Calculated properties

A surface Zn atom (bonded to 3 O, and to Cl of the adsorbate; 1.6 Å below the adsorbate-free surface's top heavy atom) beside intact adsorbed ZnCl2 on bare amorphous InGaZnO4 (coverage 0.86 per nm²) was studied in PBEsol ΔSCF on r2SCAN+rVV10 geometries (remark: its lab check passed, but had no case like this; one small patch, and a learned potential made the glass; its calibration, in a metal, may not carry over), where its Zn 2p3/2 binding energy (referenced to the vacuum level of the adsorbate-free surface, calibrated to one measured line) equals 1027.63 eV.